Simulation summary

Within HSE06 (relaxed in HSE06) + transition-state theory with r2SCAN prefactors, hydrogen interstitial defect in amorphous In-Ga-Zn oxide of metal composition In:Ga:Zn = 2:1:3 (162-atom supercell, sample 1) (remark: a learned potential made the glass; the activation energy is too high, to judge by measurements) is found to have a log10 of the defect's diffusivity in cm²/s (charge +1, at 100 °C) of -19.9, a log10 of the defect's diffusivity in cm²/s (charge +1, at 200 °C) of -16.1, a log10 of the defect's diffusivity in cm²/s (charge +1, at 300 °C) of -13.6 and a log10 of the defect's diffusivity in cm²/s (charge +1, at 400 °C) of -11.8.
Within HISS + transition-state theory with r2SCAN prefactors, hydrogen interstitial (H_i) in amorphous Ga-Zn oxide with Ga:Zn = 1:1 (162-atom supercell, sample 7) (remark: a learned potential made the glass; the activation energy is too high, to judge by measurements) is found to have a log10 of the defect's diffusivity in cm²/s (charge +1, at 100 °C) of -19.6, a log10 of the defect's diffusivity in cm²/s (charge +1, at 200 °C) of -15.7, a log10 of the defect's diffusivity in cm²/s (charge +1, at 300 °C) of -13.2 and a log10 of the defect's diffusivity in cm²/s (charge +1, at 400 °C) of -11.4.
Within r2SCAN + transition-state theory, interstitial H in amorphous InGaZnO4 of low density (5.24 g/cm³) (168-atom sample no. 7) (remark: a learned potential made the glass; the activation energy is too high, to judge by measurements) is found to have a log10 of the defect's diffusivity in cm²/s (charge +1, at 100 °C) of -18.9, a log10 of the defect's diffusivity in cm²/s (charge +1, at 200 °C) of -15.2, a log10 of the defect's diffusivity in cm²/s (charge +1, at 300 °C) of -12.8 and a log10 of the defect's diffusivity in cm²/s (charge +1, at 400 °C) of -11.1.
Within DD-PBE0 + transition-state theory with r2SCAN prefactors, V_O defect in amorphous In-Zn oxide, In/Zn = 2/1 (168-atom supercell, sample 1) (remark: a learned potential made the glass; not checked against measurements) is found to have a log10 of the defect's diffusivity in cm²/s (charge +2, at 100 °C) of -11.9, a log10 of the defect's diffusivity in cm²/s (charge +2, at 200 °C) of -9.5, a log10 of the defect's diffusivity in cm²/s (charge +2, at 300 °C) of -7.9 and a log10 of the defect's diffusivity in cm²/s (charge +2, at 400 °C) of -6.9.
Within HISS + transition-state theory with r2SCAN prefactors, hydrogen interstitial (H_i) in amorphous Ga-Zn oxide with Ga:Zn = 2:1 (168-atom supercell, sample 6) (remark: a learned potential made the glass; the activation energy is too high, to judge by measurements) is found to have a log10 of the defect's diffusivity in cm²/s (charge +1, at 100 °C) of -18.9, a log10 of the defect's diffusivity in cm²/s (charge +1, at 200 °C) of -15.2, a log10 of the defect's diffusivity in cm²/s (charge +1, at 300 °C) of -12.8 and a log10 of the defect's diffusivity in cm²/s (charge +1, at 400 °C) of -11.1.
interstitial H in amorphous Ga-Zn oxide (Ga:Zn = 5:1) (174-atom sample no. 6) was studied in HSE06 (relaxed in HSE06) + transition-state theory with r2SCAN prefactors (remark: a learned potential made the glass; the activation energy is too high, to judge by measurements), where its log10 of the defect's diffusivity in cm²/s (at 100 °C, Fermi level at the conduction band minimum, with trapping at charge -1) equals -25.3, its log10 of the defect's diffusivity in cm²/s (at 200 °C, Fermi level at the conduction band minimum, with trapping at charge -1) equals -20.0, its log10 of the defect's diffusivity in cm²/s (at 300 °C, Fermi level at the conduction band minimum, with trapping at charge -1) equals -16.5 and its log10 of the defect's diffusivity in cm²/s (at 400 °C, Fermi level at the conduction band minimum, with trapping at charge -1) equals -14.0.
interstitial H in amorphous In-Ga oxide (In:Ga = 1:5) (180-atom sample no. 5) was studied in HISS + transition-state theory with r2SCAN prefactors (remark: a learned potential made the glass; the activation energy is too high, to judge by measurements), where its log10 of the defect's diffusivity in cm²/s (charge +1, at 100 °C) equals -20.0, its log10 of the defect's diffusivity in cm²/s (charge +1, at 200 °C) equals -15.9, its log10 of the defect's diffusivity in cm²/s (charge +1, at 300 °C) equals -13.2 and its log10 of the defect's diffusivity in cm²/s (charge +1, at 400 °C) equals -11.4.
V_O defect in amorphous In-Zn oxide, In/Zn = 1/2 (mean over samples) was studied in HSE06 (relaxed in HSE06) + transition-state theory with r2SCAN prefactors (remark: a learned potential made the glass; not checked against measurements), where its log10 of the defect's diffusivity in cm²/s (charge +2, at 100 °C) equals -17.4, its log10 of the defect's diffusivity in cm²/s (charge +2, at 200 °C) equals -14.0, its log10 of the defect's diffusivity in cm²/s (charge +2, at 300 °C) equals -11.9 and its log10 of the defect's diffusivity in cm²/s (charge +2, at 400 °C) equals -10.3.
Within r2SCAN + transition-state theory, hydrogen interstitial (H_i) in amorphous In-Ga oxide with In:Ga = 1:1 (mean over samples) (remark: a learned potential made the glass; the activation energy is too high, to judge by measurements) is found to have a log10 of the defect's diffusivity in cm²/s (at 100 °C, Fermi level at the conduction band minimum, with trapping at charge -1) of -19.5, a log10 of the defect's diffusivity in cm²/s (at 200 °C, Fermi level at the conduction band minimum, with trapping at charge -1) of -15.7, a log10 of the defect's diffusivity in cm²/s (at 300 °C, Fermi level at the conduction band minimum, with trapping at charge -1) of -13.1 and a log10 of the defect's diffusivity in cm²/s (at 400 °C, Fermi level at the conduction band minimum, with trapping at charge -1) of -11.4.
Within DD-PBE0 + transition-state theory with r2SCAN prefactors, H_i in a-Ga2O3 (180-atom supercell, sample 3) (remark: a learned potential made the glass; the activation energy is too high, to judge by measurements) is found to have a log10 of the defect's diffusivity in cm²/s (at 100 °C, Fermi level at the conduction band minimum, with trapping at charge -1) of -27.7, a log10 of the defect's diffusivity in cm²/s (at 200 °C, Fermi level at the conduction band minimum, with trapping at charge -1) of -22.0, a log10 of the defect's diffusivity in cm²/s (at 300 °C, Fermi level at the conduction band minimum, with trapping at charge -1) of -18.3 and a log10 of the defect's diffusivity in cm²/s (at 400 °C, Fermi level at the conduction band minimum, with trapping at charge -1) of -15.7.
an O vacancy in amorphous In-Ga-Zn oxide (In:Ga:Zn = 1:2:1) (171-atom sample no. 4) was studied in r2SCAN + transition-state theory (remark: a learned potential made the glass; not checked against measurements; corrected for the glass's own relaxation), where its log10 of the defect's diffusivity in cm²/s (charge +2, at 100 °C) equals -27.1, its log10 of the defect's diffusivity in cm²/s (charge +2, at 200 °C) equals -21.7, its log10 of the defect's diffusivity in cm²/s (charge +2, at 300 °C) equals -18.2 and its log10 of the defect's diffusivity in cm²/s (charge +2, at 400 °C) equals -15.7.
Within HISS + transition-state theory with r2SCAN prefactors, oxygen vacancy in 2:1:1 amorphous In-Ga-Zn oxide (In:Ga:Zn cation ratio) (171-atom supercell, sample 6) (remark: a learned potential made the glass; not checked against measurements) is found to have a log10 of the defect's diffusivity in cm²/s (charge +2, at 100 °C) of -19.6, a log10 of the defect's diffusivity in cm²/s (charge +2, at 200 °C) of -15.9, a log10 of the defect's diffusivity in cm²/s (charge +2, at 300 °C) of -13.5 and a log10 of the defect's diffusivity in cm²/s (charge +2, at 400 °C) of -11.9.